DFT results

amorphous gallium zinc oxide with an atomic Ga:Zn ratio of 1:1, O atom (neighbours Ga at 1.88 Å (which has 3 O), Ga at 1.92 Å (5 O), Zn at 1.99 Å (4 O); 1.79 Å from the defect) at an O vacancy with one H 4.0 Å away (charge -1; as H on metal; the missing O was bonded to 2 Ga and 2 Zn; the metals nearest to the vacant site are Ga at 1.3 Å, Zn at 1.8 Å, Zn at 2.1 Å, Zn at 3.2 Å and Zn at 3.4 Å) by r2SCAN ΔSCF (remark: not checked against measurements; a learned potential made the glass; metals trap two of the electrons; without the cell's charged background, about 0.2 eV higher per unit of positive charge) -> O 1s core-level shift (CLS) from the mean O binding energy in the pristine film -1.19 eV
amorphous SiO2 between Mo(110) electrodes with 1.8 more O per nm², O atom (bonded to 1 Si at 1.61 Å and 1 Ti at 1.89 Å with an angle of 99°; bonded to the added Ti; 3.3 Å into the amorphous SiO2 from the electrode's outer plane) at Ti on Si's site (2.5 Å into the amorphous SiO2 from the electrode's outer plane) in a stack by r2SCAN ΔSCF (remark: atoms' shifts narrowly missed their lab check; one small model of the interface; the stack has a lower, rebuilt form; includes a wider rearrangement of the stack; a final state screened by an electron from the metal, up to 1 eV under the poorly screened one) -> O 1s binding energy shift with respect to the same atom without the defect -1.69 eV
a-InGaZnO (In:Ga:Zn = 2:1:2), hydroxyl's O at interstitial H (charge -1; with two electrons trapped on metals) by HSE06 ΔSCF on r2SCAN geometries (remark: a learned potential made the glass; without the cell's charged background, about 0.2 eV higher per unit of positive charge; most sites may ionize in a larger cell; some sites aren't minima in HSE06; most sites include a lasting rearrangement of the glass; most sites are probably less stable than at charge +1) -> ΔBE(O 1s) vs. the defect-free film's O mean, avg. of the 6 sites bonded to 1 In + 2 Zn 0.98 eV
hydroxyl-covered monoclinic HfO$_{2}$(001) with a bridging OH density of 7.6 × 10¹⁴ cm⁻², O atom (bonded to H and C, and to Hf of the surface; donating an H bond to O) of intact adsorbed MeOH, coverage 0.95 per nm² by HSE06 ΔSCF on r2SCAN+rVV10 geometries (remark: not checked against measurements) -> O 1s BE shift from O bonded to H and C in methanol vapor -0.31 eV
HfO2/SiO2 on Si(001), O atom (bonded to 1 Si at 1.69 Å and 2 Hf at 1.99 to 2.32 Å; 2.0 Å from the defect's centre; 0.3 Å into the amorphous SiO2 from the SiO2/HfO2 interface nearest the channel's upper face) at an O vacancy (charge 0; 0.5 Å into the amorphous SiO2 from the SiO2/HfO2 interface nearest the channel's upper face) in a stack by r2SCAN ΔSCF on HSE06 geometries (remark: atoms' shifts narrowly missed their lab check; one small model of the interface; a final state kept from drawing electrons into an empty level) -> O 1s core-level shift relative to the mean binding energy inside the defect-free amorphous SiO$_{2}$ on the channel's upper face 0.20 eV
non-crystalline Al$_{2}$O$_{3}$ on the (-201) plane of beta-phase Ga$_{2}$O$_{3}$, O atom (bonded to 3 Al at 1.78 to 1.93 Å; 2.3 Å from the defect's centre; 4.6 Å into the amorphous Al2O3 from the other interface) at an O vacancy (charge 0; 5.4 Å into the amorphous Al2O3 from the interface) in a stack by PBEsol ΔSCF on HSE06 geometries (remark: atoms' shifts narrowly missed their lab check; one small model of the interface; the glass has partly ordered; includes this model's interface dipole) -> O 1s XPS binding-energy shift relative to the mean peak position in defect-free β-Ga$_{2}$O$_{3}$ -0.49 eV, initial-state part of the O 1s shift (relative to the mean line inside the β-Ga2O3 without the defect) -1.19 eV, final-state (screening) part of the O 1s shift (relative to the mean line inside the β-Ga2O3 without the defect) 0.70 eV
HfO$_{2}$ on SiO$_{2}$ (both amorphous), added O atom (bonded to 1 O at 1.45 Å and 3 Hf at 2.19 to 2.42 Å; 3.4 Å into the amorphous HfO2 from the interface) at interstitial O (charge 0; 3.4 Å into the amorphous HfO2 from the interface) in a stack by HSE06 ΔSCF (remark: atoms' shifts narrowly missed their lab check; one small model of the interface) -> O 1s XPS peak shift toward higher binding energy from the average position inside the amorphous HfO$_{2}$ before the defect is introduced 2.38 eV
AlN(0001) with 75% NH$_{2}$ and 25% NH$_{3}$ on the top-layer Al sites, O atom (in CO2; bonded to C; accepting an H bond from N) of reacted CO2 (turned into CH2NO2 (with NH2 from the slab, on Al)), coverage 1.00 per nm² by PBEsol ΔSCF on r2SCAN+rVV10 geometries (remark: not checked against measurements; the slab has an unscreened polarization field; other products may be lower) -> O 1s XPS chemical shift referenced to the O atom bonded to C in the free CO$_{2}$ molecule -5.91 eV